First-principles data

| Formula | Method | Remark | Result |
|---|---|---|---|
| amorphous silicon aluminum oxide (Si<sub>0.67</sub>Al<sub>0.33</sub>O<sub>1.835</sub>) | r²SCAN with HSE06's shift | a learned potential made the glass | calculated Tauc gap 6.54 eV; refractive index at 633 nm 1.495 |
| amorphous Ta-Au-Si (38 at.% Au and 10 at.% Si, balance Ta) | r2SCAN | a learned potential made the glass | density 16.05 g/cm³; mean coordination 11.9; mean bond length 2.900 Å; formation energy -0.0200 eV/atom |
| amorphous Fe-P (24 at.% P, balance Fe) | r2SCAN | a learned potential made the glass | density 7.036 g/cm³; mean coordination 12.1; mean bond length 2.558 Å; formation energy -0.143 eV/atom |
| amorphous tantalum titanium zirconium oxide (Ta<sub>0.5</sub>Ti<sub>0.42</sub>Zr<sub>0.08</sub>O<sub>2.25</sub>) | r²SCAN+rVV10 | a learned potential made the glass | density 6.074 g/cm³; Young's modulus 103 GPa; mean coordination of the cations 5.69; mean bond length 1.968 Å; formation energy -3.17 eV/atom |
| amorphous Fe-B-Ta-Cr (25 at.% B, 11 at.% Ta and 9 at.% Cr, balance Fe) | r2SCAN | a learned potential made the glass | density 8.814 g/cm³; mean coordination 12.0; mean bond length 2.493 Å; formation energy 0.0233 eV/atom |
| amorphous Te-Si (24 at.% Si, balance Te) | r²SCAN with HSE06's shift | a learned potential made the glass | refractive index at 1550 nm 3.350 |
| amorphous Te-Ge-Se (27 at.% Ge and 22 at.% Se, balance Te) | r2SCAN | a learned potential made the glass | static dielectric constant 18.2 |
| amorphous GeTeSe<sub>2</sub> | r²SCAN+rVV10 | a learned potential made the glass | density 4.617 g/cm³; Young's modulus 17.6 GPa; mean coordination 2.53; mean bond length 2.469 Å; formation energy -0.106 eV/atom |
| amorphous Si<sub>28.2</sub>Y<sub>12.1</sub>O<sub>29.8</sub>N<sub>29.8</sub> | r2SCAN | a learned potential made the glass | static dielectric constant 10.7 |
| amorphous As-Te-Sb-Se (30 at.% Te, 20 at.% Sb and 7 at.% Se, balance As) | r²SCAN with HSE06's shift | a learned potential made the glass; this method failed a lab check: Tauc gap, between like materials | calculated Tauc gap 0.674 eV |
| amorphous titanium lead bismuth oxide (Ti<sub>0.75</sub>Pb<sub>0.15</sub>Bi<sub>0.1</sub>O<sub>1.8</sub>) | r2SCAN | a learned potential made the glass | static dielectric constant 31.9 |
| amorphous Hf<sub>24.6</sub>Lu<sub>16.4</sub>O<sub>29.5</sub>N<sub>29.5</sub> | r²SCAN+rVV10 | a learned potential made the glass | density 9.797 g/cm³; Young's modulus 144 GPa; mean coordination of the cations 5.61; mean bond length 2.177 Å; formation energy -2.70 eV/atom |
| amorphous Sb52Si16Te32 | r²SCAN with HSE06's shift | a learned potential made the glass; this method failed a lab check: Tauc gap, between like materials | calculated Tauc gap 0.440 eV |
| amorphous Al<sub>21.1</sub>Si<sub>17.3</sub>O<sub>52.4</sub>N<sub>9.2</sub> | r2SCAN | a learned potential made the glass | static dielectric constant 6.78 |
| amorphous aluminum hafnium zirconium oxide (Al<sub>0.36</sub>Hf<sub>0.35</sub>Zr<sub>0.29</sub>O<sub>1.82</sub>) | r²SCAN+rVV10 | a learned potential made the glass | density 6.326 g/cm³; Young's modulus 141 GPa; mean coordination of the cations 5.77; mean bond length 2.029 Å; formation energy -3.52 eV/atom |
| amorphous silicon aluminum boron yttrium oxide (Si<sub>0.63</sub>Al<sub>0.22</sub>B<sub>0.1</sub>Y<sub>0.05</sub>O<sub>1.815</sub>) | r²SCAN with HSE06's shift | a learned potential made the glass | calculated Tauc gap 6.75 eV; refractive index at 633 nm 1.487 |